Compound, Case, Functional, Li-N bond length (3 nearest N atoms) [Å], Li–N stretching force constant for the 3 nearest N neighbors [eV/Å²], Li-Ga bond length (3 nearest Ga atoms) [Å], Li–Ga stretching force constant for the 3 nearest Ga neighbors [eV/Å²], Lithium–gallium separation for the 4th to 6th closest neighbouring gallium atoms [Å], Li–Ga stretching force constant for the 4th to 6th nearest Ga atoms [eV/Å²]
wurtzite gallium nitride, "interstitial lithium atom, charge +1", DFT (r2SCAN), 1.95, 2.7, 2.32, 4.3, 2.40, 3.4